DFT results

Formula, System, Functional, Remark, Result
clean tungsten (110) surface, "dichlorobis(cyclopentadienyl)hafnium adsorbed on a full inhibitor layer of butanethiol (bound by BuSH → C4H9S* + ½ H2; 6.1 per nm²), 1.48 nm² of surface per supercell", optB88-vdW//r²SCAN+rVV10, not checked against measurements, molecular adsorption energy (negative if bound) -0.52 eV
bare TiN(100) surface, "reaction Ru(tmm)(CO)3 → Ru(tmm)(CO)2* + CO* (Ru(tmm)(CO)3 = tricarbonyl(trimethylenemethane)ruthenium) at a full inhibitor layer of iodoethane (bound by EtI → C2H5* + I*; 1.7 per nm²), 1.78 nm² of surface per supercell", optB88-vdW//r²SCAN+rVV10, not checked against measurements; an unconfirmed saddle, "transition-state energy (relative to the separated reactants) -0.28 eV; shift of the transition-state energy by the inhibitor (inhibited less uninhibited surface, each at its best site) 0.29 eV"
"β-Si3N4(0001) with 6.0 OH and 6.0 NH per nm², carrying the product of Mo(cht)(CO)3 → Mo(cht)(CO)2* + CO", "reaction Mo(cht)(CO)2* + H2 → Mo(cht)(CO)(H2)* + CO, A = 1.50 nm², P = 10 Pa", transition-state theory on HSE06-D3(BJ)//r²SCAN+rVV10, not checked against measurements; a lower path may exist; the precursor's own reaction is doubtful; the slab has a lower form, log10 of the rate constant of the reaction from the adsorbed state in s⁻¹ (250 °C) -4.7
amorphous HfO2 with 6.7 OH/nm², "trimethylindium adsorbed on a full inhibitor layer of aniline (bound by aniline + OH* → C6H6N* + H2O; 4.2 per nm²), less one molecule per cell,, 1.19 nm² of surface per supercell", transition-state theory on rev-vdW-DF2//r²SCAN+rVV10, not checked against measurements; one patch of a glass that a learned potential made; with estimated vibrations, Arrhenius activation energy of molecular desorption (250 °C) 0.51 eV; log10 of the rate constant of molecular desorption in s⁻¹ (150 °C) 10.2; log10 of the rate constant of molecular desorption in s⁻¹ (250 °C) 11.4; log10 of the rate constant of molecular desorption in s⁻¹ (350 °C) 12.2
"amorphous Ta2O5 with 4.7 OH per nm², carrying the product of O-H* + Mo(PhEt)2 → O-Mo(PhEt)(PhEt·H)*", "reaction Mo(PhEt)(PhEt·H)* + H2 → MoH(PhEt)* + PhEt·H2, 1.27 nm² cell", r²SCAN+rVV10, one patch of a glass that a learned potential made; the precursor's own reaction is doubtful; the reference surface isn't in its lowest form; the slab has a lower form; the surface rearranged as it relaxed, length of the new Mo-H bond in the product 1.75 Å
"amorphous TiO2 with 4.1 OH per nm², carrying the product of Mo(C6H6)2 → Mo(C6H6)* + C6H6", "H2 adsorbed, 1.46 nm² cell", r²SCAN+rVV10, one patch of a glass that a learned potential made; the precursor's own reaction is doubtful, shortest distance from the molecule's H to the surface's Mo 1.87 Å; elongation of the molecule's most stretched H-H bond on adsorption 12 %; net Bader charge of the adsorbed molecule -0.08 e
"NiSi(010) (bare, space group Pnma, shortest axis b)", "reaction Hf(NMe2)4 → C8H23HfN4* + H* (by C-H scission; Hf(NMe2)4 = tetrakis(dimethylamido)hafnium) at a full inhibitor layer of aniline (bound by aniline → C6H6N* + H*; 2.7 per nm²), less one molecule per cell,, 1.13 nm² of surface per supercell", rev-vdW-DF2//r²SCAN+rVV10, not checked against measurements; the slab has a lower form, reaction energy (from the separated reactants to the adsorbed products) -0.09 eV
clean ruthenium (0001) surface, "dicobalt hexacarbonyl tert-butylacetylene adsorbed on a full inhibitor layer of aniline (bound by aniline → C6H6N* + ½ H2; 1.9 per nm²), less one molecule per cell,, 1.57 nm² of surface per supercell", r²SCAN+rVV10, -, shortest distance from the molecule's C to the surface's Ru 2.06 Å; height of the precursor's Co above the undisturbed layer's top heavy atom 0.1 Å; net Bader charge of the adsorbed molecule -2.63 e
"amorphous MoO3 surface bearing 4.1 OH groups per square nanometer, a model of the native oxide on Mo metal", "reaction [C4H9S]* + Ru(tmm)(CO)3 → [C4H9S]Ru(tmm)(CO)2* + CO (Ru(tmm)(CO)3 = tricarbonyl(trimethylenemethane)ruthenium) at a full inhibitor layer of butanethiol (bound by BuSH + OH* → C4H9S* + H2O; 4.1 per nm²), less one molecule per cell,, 1.46 nm² of surface per supercell", optB88-vdW//r²SCAN+rVV10, not checked against measurements; one patch of a glass that a learned potential made, reaction energy (from the separated reactants to the adsorbed products) 0.26 eV; reaction energy (from the separated reactants to the separated products) 0.20 eV
"Cu2O(100) with 5.6 bridging OH per nm² (a model of copper's native oxide), carrying the product of O-H* + Ru(dmpd)2 → O-Ru(dmpd)* + Hdmpd", "reaction Ru(dmpd)* + H2 → RuH(dmpd)* + H* (with that H on an atom that held the fragment), 1.43 nm² of surface per supercell", r²SCAN+rVV10, not checked against measurements; a higher saddle may lie on the way; an unconfirmed saddle; the precursor's own reaction is doubtful; the reference surface relaxed to a lower form, transition-state energy (relative to the separated reactants) 0.71 eV
clean copper (111) surface, "reaction HfCl4 → HfCl3* + Cl* at a full inhibitor layer of thiophene (bound by thiophene → C4H3S* + ½ H2; 4.7 per nm²), 1.48 nm² of surface per supercell", rev-vdW-DF2//r²SCAN+rVV10, "not checked against measurements; the inhibitors move aside, over an unknown barrier", "transition-state energy (relative to the separated reactants) 0.93 eV; activation barrier (from the adsorbed state) 1.27 eV; shift of the transition-state energy by the inhibitor (inhibited less uninhibited surface, each at its best site) 1.57 eV; reaction energy (from the separated reactants to the adsorbed products) 0.89 eV"
α-cristobalite SiO2(101) surface with 4.9 OCH3 groups per nm², "reaction RuO4 → RuO4* (with its Ru=O added across a bond of the surface's Si, which opens), 1.63 nm² of surface per supercell", HSE06-D3(BJ)//r²SCAN+rVV10, r2SCAN+rVV10 missed its lab check on barriers, activation barrier (from the adsorbed state) 2.18 eV; transition-state energy (relative to the separated reactants) 1.68 eV
"Mo(110)-(2×1)-O (0.5 ML, threefold hollow sites)", "bis(ethylcyclopentadienyl)ruthenium adsorbed on a full inhibitor layer of aniline (bound by aniline → C6H6N* + ½ H2; 3.9 per nm²), less one molecule per cell,, 1.82 nm² of surface per supercell", r²SCAN+rVV10, -, shortest distance from the molecule's H to the surface's O 2.17 Å; height of the precursor's Ru above the undisturbed layer's top heavy atom 0.7 Å; net Bader charge of the adsorbed molecule 0.00 e
"4H-SiC(0001), with one OH on each top Si atom", "reaction O-H* + RuCp2 → O-Ru(C5H5)* + CpH (RuCp2 = bis(cyclopentadienyl)ruthenium), 0.98 nm² cell, gas at 10 Pa", transition-state theory on ωB97M-V//r²SCAN+rVV10, r2SCAN+rVV10 missed its lab check on sticking probabilities; a lower path may exist; on the hexagonally stacked one of this polytype's two terraces, Arrhenius activation energy of the reaction from the adsorbed state (250 °C) 2.97 eV; log10 of the rate constant of the reaction from the adsorbed state in s⁻¹ (250 °C) -16.2; log10 of the reverse rate constant in s⁻¹ (250 °C) -1.3; log10 of the reaction probability per collision (250 °C) -27.5
"Si(100)-(2×1), with one H on each dimer atom", "reaction Si-H* + MoO2Cl2 → Si-(MoO2Cl2·H)*, 1.18 nm² cell, gas at 10 Pa", transition-state theory on rev-vdW-DF2//r²SCAN+rVV10, "this method missed its lab check on sticking probabilities; a lower, reacted state exists; with estimated vibrations", "Arrhenius activation energy of the reaction from the adsorbed state (250 °C) 0.63 eV; log10 of the rate constant of the reaction from the adsorbed state in s⁻¹ (250 °C) 6.0; log10 of the reverse rate constant in s⁻¹ (250 °C) 5.3; log10 of the forward rate per site in s⁻¹, ignoring the reverse reaction (250 °C) -3.7"
bare TiC(100) surface, "reaction Ru(EtCp)2 → Ru(EtCp)* + EtCp* (Ru(EtCp)2 = bis(ethylcyclopentadienyl)ruthenium), 1.21 nm² of surface per supercell", optB88-vdW//r²SCAN+rVV10, not checked against measurements, "reaction energy (from the separated reactants to the adsorbed products, with the surface annealed) -0.90 eV"
bare W-terminated (0001) surface of WC, "reaction [C6H5N]H* + Hf(NMe2)4 → [C6H5N]Hf(NMe2)3* + HNMe2 (Hf(NMe2)4 = tetrakis(dimethylamido)hafnium) at a full inhibitor layer of aniline (bound by aniline → C6H6N* + ½ H2; 3.4 per nm²), A = 0.88 nm², P = 10 Pa", transition-state theory on rev-vdW-DF2//r²SCAN+rVV10, not checked against measurements; crowded by its periodic images; the layer has a lower form; with estimated vibrations, Arrhenius activation energy of the reaction from the adsorbed state (250 °C) 0.17 eV; log10 of the rate constant of the reaction from the adsorbed state in s⁻¹ (250 °C) 6.7
"bare TaN(100) (cubic, distorted)", "reaction C2H3O2* → CH3* + CO2 at a full inhibitor layer of acetic acid (bound by AcOH → C2H3O2* + ½ H2; 5.2 per nm²), 1.54 nm² of surface per supercell", transition-state theory on optB88-vdW//r²SCAN+rVV10, r2SCAN+rVV10 missed its lab check on layers' densities and losses; a higher saddle may lie on the way; the ideal slab's distortion is peculiar to this cell; with estimated vibrations, Arrhenius activation energy of the forward reaction (250 °C) 2.65 eV; log10 of the rate constant of the forward reaction in s⁻¹ (250 °C) -12.0; log10 of the reverse rate constant in s⁻¹ (250 °C) 6.6
"amorphous WO3 with 4.1 OH per nm² (a model of tungsten's native oxide), carrying the product of O-H* + Mo(NMe2)4 → O-Mo(NMe2)3* + HNMe2", "reaction Mo(NMe2)3* + H2 → MoH(NMe2)2* + HNMe2, A = 1.46 nm², P = 10 Pa", transition-state theory on r²SCAN+rVV10, not checked against measurements; one patch of a glass that a learned potential made; the precursor's own reaction is doubtful, Arrhenius activation energy of the reaction from the adsorbed state (250 °C) 0.91 eV; log10 of the prefactor of the reaction from the adsorbed state in s⁻¹ (250 °C) 9.9; log10 of the rate constant of the reaction from the adsorbed state in s⁻¹ (250 °C) 1.1; log10 of the reverse rate constant in s⁻¹ (250 °C) 4.7; Arrhenius activation energy of desorption of the gaseous product (250 °C) 0.97 eV; log10 of the prefactor of desorption of the gaseous product in s⁻¹ (250 °C) 17.3
bare Pt(111), "reaction Ru(cymene)(chd) → C16H21Ru* + H* (by C-H scission; Ru(cymene)(chd) = (1,3-cyclohexadiene)(p-cymene)ruthenium), 1.07 nm² cell, gas at 10 Pa", transition-state theory on rev-vdW-DF2//r²SCAN+rVV10, this method missed its lab check on sticking probabilities; a higher saddle may lie on the way; crowded by its periodic images; its electronic state is in doubt; the adsorbed molecule has a nearly broken bond, Arrhenius activation energy of the reaction from the adsorbed state (250 °C) 0.84 eV; log10 of the rate constant of the reaction from the adsorbed state in s⁻¹ (250 °C) 4.5
"hydroxylated monoclinic ZrO2(-111), with 4.5 bridging OH per nm²", "reaction O-H* + MoO2(acac)2 → O-MoO(OH)(acac)2* (MoO2(acac)2 = bis(acetylacetonato)dioxomolybdenum), 1.33 nm² cell", ωB97M-V//r²SCAN+rVV10, r2SCAN+rVV10 missed its lab check on barriers; crowded by its periodic images, transition-state energy (relative to the separated reactants) -0.36 eV
"wurtzite CoO(0001) with 5.7 bridging OH per nm² (a model of cobalt's native oxide), carrying the product of MoO2Cl2 → MoO2Cl* + Cl*", "reaction MoO2Cl* + H2 → MoHOCl(OH)*, 1.40 nm² cell, gas at 10 Pa", transition-state theory on r²SCAN+rVV10, "not checked against measurements; other bonds change too; the product can fall back, so it assumes a further step that takes 1 s; with estimated vibrations", "log10 of the net rate per site in s⁻¹, ignoring competing reactions (150 °C) -14.4; log10 of the net rate per site in s⁻¹, ignoring competing reactions (250 °C) -13.5; log10 of the net rate per site in s⁻¹, ignoring competing reactions (350 °C) -13.2; log10 of the net rate per site in s⁻¹, ignoring competing reactions (450 °C) -12.9"
hydroxylated (0001) surface of hexagonal La2O3 with 10.0 OH groups per nm², "reaction Ru(EtCp)2 → Ru(EtCp)* + EtCp* (Ru(EtCp)2 = bis(ethylcyclopentadienyl)ruthenium), A = 1.20 nm², P = 10 Pa", transition-state theory on r²SCAN+rVV10, "this method missed its lab check on sticking probabilities; crowded by its periodic images; the product can fall back, so it assumes a further step that takes 1 s; the saddle covers only part of the step; the slab has a lower form; the surface has many forms, and lower ones may exist; with estimated vibrations", "log10 of the net rate per site in s⁻¹, ignoring competing reactions (150 °C) -29.5; log10 of the net rate per site in s⁻¹, ignoring competing reactions (250 °C) -26.6; log10 of the net rate per site in s⁻¹, ignoring competing reactions (350 °C) -24.7; log10 of the net rate per site in s⁻¹, ignoring competing reactions (450 °C) -23.3"